Simulation summary

[LAK with a full core hole on r2SCAN geometries] a-InGaZnO (In:Ga:Zn = 10:1:1), mean spectrum of 8 random O atoms, melt-quench model no. 7, without defects, 1 eV smearing, energy calibration from the experimental ZnO peak position (remark: not checked against measurements; a learned potential made the glass): σ_peak (O K-edge absorption, 1st of 2 peaks) = 0.88 Mb, cross section at the 2nd of 2 maxima in the O K-edge NEXAFS = 0.69 Mb
[harmonic transition-state theory on RPBE//rev-vdW-DF2] the reaction cyclo[C(CH3)CH(SiI2)CHCHCH]* → (MeCp)* + SiI2* on Sc/Si-terminated ScSi(010) (axes c < a < b) (remark: a reactant or product has no intact minimum): log10 of the forward rate constant in s⁻¹ at 200 °C = 9.9, log10 of the forward rate constant in s⁻¹ at 300 °C = 10.5, log10 of the forward rate constant in s⁻¹ at 400 °C = 10.9
[HSE06 on r2SCAN geometries] amorphous HfO2 with 6.7 OH per nm², then modified (added HCl: 0.8 per nm²), recoil ejection of Cl from the surface, chlorine at a depth of 1.27 Å from the slab's highest atom, attached through 1 Cl–Hf bond, recoiling perpendicularly outward, 0 K, 1.19 nm² cell (remark: not checked against measurements; a learned potential made the glass): neutral Cl removal energy at frozen geometry = 5.68 eV
[HSE06 on r2SCAN geometries] a-InGaZnO (In:Ga:Zn = 1:3:6), H atom (neighbours Ga at 1.69 Å (which has 3 O), Zn at 1.76 Å (3 O); nearest O at 2.62 and 2.73 Å) at an O vacancy holding one H (charge 0; as H on metal; the missing O was bonded to 1 In, 1 Ga and 2 Zn; nearest metals Ga at 1.9 Å, Zn at 2.0 Å, Zn at 2.3 Å, In at 2.8 Å and Ga at 3.6 Å) (remark: not checked against measurements; a learned potential made the glass; it may ionize in a larger cell; this form is never the stable one in HSE06): isotropic part of the ¹H hyperfine tensor = 9.9 MHz, A_min(¹H) (hyperfine principal value of smallest magnitude) = 7.2 MHz, principal ¹H hyperfine coupling constant of intermediate magnitude = 7.4 MHz, strongest principal hyperfine coupling to the hydrogen-1 nucleus = 15.0 MHz